Simulation summary

CoF2 [Pa-3] by r²SCAN+U fit to orders => magnon band width W_mag (fit to spin configurations) 10 meV, θ_CW (fit to energies of magnetic configurations) -85 K, T_N^MF (total-energy mapping) 29 K [experiment: CoF2 (rutile, P42/mnm): Curie-Weiss temperature = -50 K (Curie-Weiss fit above about 50 K)]
Ag2Mo3O10 [Fmm2, #42] by r²SCAN => crystallographic density D_x 5.87 g/cm³, formation energy with respect to competing phases 89 meV atom⁻¹, atomization energy per atom 5.04 eV/atom
CaMg3Mn4O12 [Im-3, #204] by r²SCAN+U => K_0 212 GPa
TlSe-type InGaTe2 [I4/mcm] by HSE06 => calculated band gap 0.0 eV
NiTi2S4 [C2/m, #12] by PBE => crystallographic density D_x 4.16 g/cm³, formation energy with respect to competing phases 15 meV atom⁻¹, atomization energy per atom 5.10 eV/atom, density of states at the Fermi level 0.23 per eV per atom
LiNiMn2F7 [P-1] by r²SCAN+U => crystallographic density D_x 3.96 g/cm³, formation energy with respect to competing phases 25 meV atom⁻¹
MnF3 (manganese(III) fluoride) [I4122, #98] by r²SCAN+U => calculated direct gap E_g^dir 2.03 eV
Cs2CuHg2O4 [P21/m, #11] by r²SCAN+rVV10 (remark: the magnetic order is undecided) => maximum local moment m_max 0.07 μB, net magnetization 0.01 T, spin polarization ratio at the Fermi energy (absolute value) 5 %, ferromagnetic stabilization energy relative to the lowest competing magnetic order 3.5 meV per magnetic atom
CaNi2SiP2 [I4/mmm] by r²SCAN => magnetic moment per atom 0.0 μB per atom
CsAlTiO4 [F-43m, #216] by HSE06 => calculated band gap 6.1 eV
HfNiBe [Pnma, #62] by r²SCAN => cell volume per atom 13 Å3/atom
Mn2NH2 [C2/m, #12] by r²SCAN => magnetic moment per atom 0.0 μB per atom
ZrTiCo2 [Fm-3m] by r²SCAN => K_0 144 GPa
Rb2PtBr5 [P4/mmm, #123] by r²SCAN+rVV10 => cell volume per atom 34 Å3/atom
SnP2S6 [C2, #5] by HSE06+D3 => ΔE_f -0.4 eV/atom
K3Sr2Y3Se8 [Pm, #6] by r²SCAN+rVV10 => cell volume per atom 29 Å3/atom